Computed values

YAl [Pm-3m] by PBEsol -> rise of the phonon-limited resistivity with temperature at 300 K 0.36 % per K
Zr2CdN [P63/mmc, hexagonal] by PBEsol -> rise of the phonon-limited resistivity with temperature at 300 K 0.39 % per K
ThAl3 [P63/mmc, hexagonal] by PBEsol -> rise of the phonon-limited resistivity with temperature at 300 K 0.38 % per K
Th2Au [I4/mcm, tetragonal] by PBEsol -> rise of the phonon-limited resistivity with temperature at 300 K 0.34 % per K